We ran r²SCAN on orthorhombic Au2Rb2Se3S (Amm2) and found that its mean interatomic distance between selenium and its 2 nearest neighbouring atoms is 2.484 Å.
We ran r²SCAN on monoclinic MgK2GeSe2S2 (C2) and found that its mean interatomic distance between selenium and its 2 nearest neighbouring atoms is 2.496 Å and its mean interatomic distance between sulfur and its 2 nearest neighbouring atoms is 2.364 Å.
We ran r²SCAN on SrLaAgSe3 (C2/m) and found that its mean interatomic distance between selenium and its 2 nearest neighbouring atoms is 2.876 Å.
We ran r2SCAN+D3(BJ) on Te4O4SeS3 (Cm) and found that its mean interatomic distance between selenium and its 2 nearest neighbouring atoms is 2.636 Å and its mean interatomic distance between sulfur and its 2 nearest neighbouring atoms is 2.504 Å.
We ran r2SCAN+rVV10 on monoclinic Sn2Pd2SeS5 (Cm) and found that its mean interatomic distance between selenium and its 2 nearest neighbouring atoms is 2.447 Å and its mean interatomic distance between sulfur and its 2 nearest neighbouring atoms is 2.376 Å.
When Sb2O2Se (P21/m) is calculated with r2SCAN+D3(BJ), the mean interatomic distance between selenium and its 2 nearest neighbouring atoms is 2.561 Å.